Computed values

compound	space group	functional	result	measured
BaHfS3	C2/m	hybrid DFT (HSE06)	computed band-gap energy 1.1 eV	-
CoGe2	Pnnm	DFT (r2SCAN)	computed band-gap energy 0.0 eV	CoGe2 (phase not stated): band gap = 0 eV (metallic, no gap)
Ba$_2$CdSi$_2$O$_7$	P$\bar{4}$2$_1$m	hybrid DFT (HSE06)	computed min. direct gap 5.44 eV; computed E$_g$ (with SOC) 5.05 eV	-
FrTiCl$_3$	C2/m	r²SCAN+U+rVV10 shifted to the HSE06 gap	long-wavelength refractive index 1.81; high-frequency dielectric constant ε$_∞$ 3.29; n(589 nm) 1.88; optical birefringence (λ → ∞) 0.115; refractive-index anisotropy at 589 nm 0.227; direct absorption onset at α = 1 μm⁻¹ 2.70 eV	-
V$_3$Mo$_2$Mn	Cmmm	DFT (r2SCAN)	g(E$_F$) 0.49 per eV per atom	-
BaZr$_2$F$_{10}$	C2/c	DFT (r2SCAN)	conduction-band effective mass 4.10 m_e	-
Hf$_4$GeSe$_5$	C2/m	DFT (r2SCAN)	Hf–Ge nearest-neighbor distance 2.64 Å; Hf–Se nearest-neighbor distance 2.64 Å	-
Cm$_2$Cu$_2$I	P$\bar{6}$m2	r²SCAN+rVV10	number of electrons in occupied 6d states per curium atom 2.3; mean energy of the occupied curium 6d states measured from E$_F$ -2.58 eV; number of electrons in occupied 5f states per curium atom 7.1; mean energy of the occupied curium 5f states measured from E$_F$ -3.94 eV; 3d-projected electron count per Cu site in the occupied bands 9.6; occupied Cu 3d band centre relative to E$_F$ -3.46 eV	-
Mg$_8$Ni$_2$Ir	C2/m	DFT (r2SCAN)	worst-axis resistivity scaling figure of merit ρ$_0$ × λ 19.4 ×10⁻¹⁶ Ω m²	-
ordered Ta$_{0.5}$Nb$_{0.5}$C	R3m	DFT (r2SCAN)	free-carrier plasma frequency 1.44 eV; RMS Fermi velocity 3.98 ×10⁵ m/s; product of electrical resistivity ρ and carrier mean free path λ 107 ×10⁻¹⁶ Ω m²; lowest Drude plasma frequency 0.86 eV; max. plasma freq. 1.65 eV; ρλ product along the best axis 85.1 ×10⁻¹⁶ Ω m²	-
SrAg2SiSe2S2	C2	r²SCAN + SOC	valence-band spin-splitting energy 0.00 meV; conduction-electron spin splitting 0.00 meV; spin-splitting parameter α of the conduction band 0.07 eV Å	-
FeInTeO$_6$	P4$_2$nm	r²SCAN+U	Pugh's ratio B/G 2.19; speed of longitudinal sound waves 7.03 km/s; shear wave velocity 3.75 km/s; average acoustic velocity 4.19 km/s; Θ$_D$ 551 K; minimum lattice thermal conductivity 1.6 W/m-K	-